Calculated properties

When a surface Si atom (bonded to 3 O, and to C of the adsorbate; 1.4 Å below the adsorbate-free surface's top heavy atom) beside reacted CF2 (inserted into a surface Si-O bond) on non-crystalline SiO2 carrying 4.1 OH per nm² of surface (surface coverage 0.69 nm⁻²) is calculated with r2SCAN on r2SCAN+rVV10 geometries (remark: one small patch, and a learned potential made the glass; the surface is metastable, as it has a lower form; other products may be lower), the net Bader charge of the silicon atom in the ground state is 3.11 e and the Q_Bader of Si (final state, incl. core-hole charge) is 2.98 e.
We ran ωB97M-V//ωB97X-D3(BJ) on the gas-phase dissociation SiH2(OMe)2 → SiH2(OMe) + OCH3 (remark: not checked against measurements) and found that its ΔE_diss(0 K) is 5.02 eV.